methylated amorphous SiO2 with 2.8 × 10¹⁴ Si-CH3/cm² and 1.4 × 10¹⁴ OH/cm² (SiOCH model), reaction OH* + Si(nBu)(OH)3 → C4H11O3Si* + H2O (Si(nBu)(OH)3 = butyltrihydroxysilane), cell footprint 1.45 nm², gas pressure set to 10 Pa
functional: transition-state theory on ωB97M-V//r2SCAN+rVV10
remark: r2SCAN+rVV10 missed its lab check on sticking probabilities; one patch of a glass that a learned potential made; the slab may have a lower form; with estimated vibrations
log10 of the net rate per site in s⁻¹ at 150 °C, ignoring competing reactions: -7.7
log10 of the net rate per site in s⁻¹ at 250 °C, ignoring competing reactions: -6.9
log10 of the net rate per site in s⁻¹ at 350 °C, ignoring competing reactions: -6.3
log10 of the net rate per site in s⁻¹ at 450 °C, ignoring competing reactions: -5.8